Computed values

the (110) tetragonal AlZn5Ag4 surface in P4/mmm, #123 (5.9 Å thick film) was studied in HSE (remark: doubtful), where its density of states within about 0.2 eV of the Fermi energy equals 0.290 states/eV per atom.

the (10-10) hexagonal SnPtCa surface in P-62m, #189 (19.1 Å thick film) was studied in r2SCAN+SOC, where its density of states within about 0.2 eV of the Fermi energy equals 0.431 states/eV per atom.

Within HSE, the (0001) surface of FeRh4Si2 in R-3m (19.9 Å film) is found to have a density of states within about 0.2 eV of the Fermi energy of 0.207 states/eV per atom, a spin polarisation in the vicinity of the Fermi level of -27.63 % and a highest spin magnetic moment among all atomic sites of 3.607 μB.

Within GGA-PBEsol, the (110) tetragonal Ga2GeBi surface in I-42d, #122 (8.5 Å thick film) is found to have a density of states within about 0.2 eV of the Fermi energy of 0.127 states/eV per atom.

Within r²SCAN, the (110) tetragonal CaBa3 surface in P4/mmm, #123 (10.1 Å thick film) is found to have a density of states within about 0.2 eV of the Fermi energy of 1.493 states/eV per atom.

the (110) tetragonal PdRu4Si5 surface in P4/mmm, #123 (6.2 Å thick film) was studied in HSE, where its density of states within about 0.2 eV of the Fermi energy equals 0.329 states/eV per atom.

A (11-20) slab of hexagonal RuB (ruthenium monoboride) in P-6m2, #187 (7.1 Å thick film) was studied in HSE, where its density of states within about 0.2 eV of the Fermi energy equals 0.253 states/eV per atom.

rhombohedral Zn3Ni2Ti2 in R-3m, #166 was studied in r2SCAN+rVV10, where its density of states within about 0.2 eV of the Fermi energy equals 0.391 states/eV per atom.